Computed values

## beta-Ga2O3 (C2/m), Li on Ga's site next to Zn on Ga's site, in its lowest form at each charge
HSE06 hybrid DFT results
remark: the pair may not be bound; its two charges lie on unlike sites or axes; not checked against measurements
(-/2-) level relative to the valence band maximum: 1.84 eV
pressure coefficient of the (-1/-2) charge transition level with respect to the valence band edge: -5 meV/GPa
pressure coefficient of the depth of the (-1/-2) charge transition level below the conduction band edge: 51 meV/GPa

## α-As2Te3 (C2/m), silicon in an interstitial position (Si(i))
r2SCAN+rVV10 with HSE06 band edges results
remark: a lower state may be missing; the guest may have taken a host atom's site; spin-orbit coupling matters here, and is left out; this method missed its lab check
(2+/0) level relative to the valence band maximum: 0.57 eV
(2+/0) level's depth below the conduction band minimum: 0.19 eV

## wurtzite GaN, gallium-site cadmium paired with a gallium vacancy (Cd(Ga)–V(Ga)), spin magnetic moments of 2 and 3 μB in charge states 0 and -1, respectively, metastable in charge state 0
HISS results
remark: the same atoms are lower as another defect; may be a broken-symmetry spin state; the spin is unsure; this method missed its lab check
acceptor ionization energy (0/-): 1.56 eV
(0/-) level's depth below the conduction band minimum: 2.50 eV

## Ga7AlAs8 (F-43m), carbon in an interstitial position (C(i)), chemically ordered alloy
r2SCAN with HSE06 band edges results
remark: a lower state may be missing; spin-orbit coupling matters here, and is left out
(+/0) level relative to the valence band maximum: 0.28 eV
donor ionization energy (+/0): 1.21 eV
acceptor ionization energy (0/-): 0.98 eV
(0/-) level's depth below the conduction band minimum: 0.51 eV